First-principles data

Within DFT (r2SCAN), Zn replacing Cu (Zn_{Cu}) in V₅Cu (space group C2/m) (on 1 of 4 sublattice sites) is found to have an average DOS within approximately ±0.4 eV of the Fermi level of 1.110 states/eV per atom.

Within DFT (r2SCAN), a neutral Ag vacancy (13-fold site) in Ca2ScAg3 (space group P4/mmm) (24-atom cell) is found to have an average DOS within approximately ±0.4 eV of the Fermi level of 0.745 states/eV per atom.

Within HISS, KSnF3 (space group R-3) is found to have a calculated lowest direct band-gap energy E_dir of 5.599 eV.

Pt replacing Ag (PtAg) in Ba₄Ag₂Ga (space group R3̄m) (on 1 of 8 sublattice sites) was studied in r²SCAN+SOC (remark: doubtful: it includes the strain energy of another functional's geometry), where its substitution energy equals -1.1 eV.

CaCo₅ (space group P6/mmm) was studied in DFT (r2SCAN), where its lattice parameter a equals 5.040 Å and its unit-cell edge length c equals 3.836 Å.

A thin (010)-oriented layer of MoPt₂Si₂Ge (thickness t ≈ 9 Å (ordered-cell indices)) was studied in MS-PBEl, where its average DOS within approximately ±0.2 eV of the Fermi level equals 0.471 states/eV per atom.

Within PET-OMat-S (machine-learned potential), CrPd8 (space group I4/mmm) (remark: not the ground state) is found to have a second-order elastic constant C44 of 81.69 GPa, an isotropic Poisson ratio (VRH) of 0.338, a polycrystalline longitudinal elastic wave velocity vl of 4.519 km s⁻¹, a S-wave velocity of the polycrystalline material of 2.236 km s⁻¹ and a θD from elastic constants of 304.4 K.

Ca₄La (space group R3̄m) was studied in DFT (r2SCAN), where its lattice parameter a equals 3.856 Å and its unit-cell edge length c equals 48.80 Å.

Within DFT (r2SCAN), LaNiAl₄Ge₂ (space group R3̄m) is found to have a cell volume per atom of 19 Å³ per atom.

Within hybrid DFT (HSE06), ordered BaSe₀.₈Te₀.₂ (space group I4/m) is found to have a cell volume per atom of 38 Å³ per atom.

As replacing Si (AsSi) in MoIrSi (space group Pnma) (on 1 of 8 sublattice sites) was studied in MACE-MPA-0 (machine-learned potential), where its substitution energy equals 1.1 eV.

A neutral vacant Zr site (VZr) in ZrTa₂Nb₃ (space group P4/mmm) (24-atom supercell, elemental reference states) was studied in r²SCAN+SOC (remark: doubtful: it includes the strain energy of another functional's geometry), where its ΔEf equals 3.1 eV.

Cd substituting for Cu in Y4RuCu2Zn (space group R-3m) (1 in 8) was studied in DFT (r2SCAN), where its substitution energy equals -0.2 eV.

Within DFT-PBEsol, a neutral vacant Hf site (VHf) (site 1 of 2) in HfTaNbC₃ (space group P4mm) (48-atom supercell, elemental reference states) is found to have a ΔEf of 7.4 eV.

HfN(101̄0) surface (space group P6₃/mmc) (film thickness 5.4 Å) was studied in hybrid DFT (HSE06) (remark: doubtful: the average over energy may be far from the value at the Fermi level itself, and can even change the other way), where its average DOS within approximately ±0.2 eV of the Fermi level equals 0.283 states/eV per atom.

Hg replacing Sb (HgSb) (3-fold site) in orthorhombic Sb₂S₃ (on 1 of 16 sublattice sites) was studied in HSE06+D3(BJ) (remark: doubtful: it includes the strain energy of another functional's geometry), where its substitution energy equals 1.7 eV.

Within hybrid DFT (HSE06), Sc₂Ni₂Zn(010) surface (space group Immm) (film thickness 5.1 Å) (remark: doubtful: it includes the strain energy of another functional's geometry) is found to have a γ_surf of 1.8 J/m².

Within DFT (r2SCAN), Sc₄PdZnGa₂(112̄0) surface (space group R3̄m) (film thickness 4.7 Å) is found to have a γ_surf of 1.3 J/m².

Ba3SrPt (space group R-3m) was studied in DFT (r2SCAN), where its average DOS within approximately ±0.4 eV of the Fermi level equals 0.720 states/eV per atom.

Within HISS, Ir₂Ni₈Zn(100) surface (space group C2/m) (film thickness 12.2 Å) is found to have a calculated band-gap energy of 0.0 eV.

Within r²SCAN+rVV10, K₂GeF₆(110) surface (space group Fm3̄m) (film thickness 11.6 Å) is found to have a γ_surf of 0.3 J/m².

Nb replacing vanadium (Nb_{V}) in 1T-VSe₂ (on 1 of 9 sublattice sites) was studied in r²SCAN+D3(BJ), where its substitution energy equals -0.4 eV.

Within HSE06+D3(BJ), Nb replacing Ta (NbTa) in TaS₂ (space group R3̄m) (on 1 of 8 sublattice sites) is found to have a substitution energy of 0.1 eV.

Within hybrid DFT (HSE06), CdZnTe2 (space group Cm) is found to have a calculated band-gap energy of 1.8 eV.